First-principles data

Q: What does r2SCAN+rVV10 give for a surface Ru atom (bonded to 9 Ru, and to C of the adsorbate; level with the adsorbate-free surface's top heavy atom; one of 4 alike) beside intact adsorbed PhSH on bare Ru(0001) surface (adsorption density 0.99 nm⁻²) (remark: at best metastable, as a reacted form is lower)?
A: The shortest Ru–Ru bond length is 2.60 Å, the max. Ru-Ru bond distance is 2.76 Å and the length of the Ru-C bond to the adsorbed species is 2.17 Å.